Computed values

With Stillinger-Weber (force field), we obtain for HgCd₃Te₄ in No. 8 (-0.5% biaxial strain parallel to (010)) a volume of 34 Å³/atom.

Calculations on NaLiNi2O4 in C2/m (+2% biaxial strain in the (001) plane) with PET-OMat-S (machine-learned potential) yield a volume of 10 Å³/atom.

With DFT-r2SCAN, we obtain for IrPd in No. 166 (+2.4% biaxial strain parallel to (0001)) a volume of 15 Å³/atom.

With PBE+D3(BJ), we obtain for TiZrHf₂S₈ in No. 10 (uniaxially strained by +1.5% along [010]) a volume of 21 Å³/atom.

With rigid-ion Morse (force field), we obtain for BaAl2TiO6 in R32 a volume of 11 Å³/atom.

Calculations on PbSiAs₂ in No. 160 with PBE+D3(BJ) yield a volume of 28 Å³/atom.

With rev-vdW-DF2, we obtain for InB4As5 in R3m a volume of 17 Å³/atom.

With SCAN, we obtain for KAsCO in No. 160 a volume of 27 Å³/atom.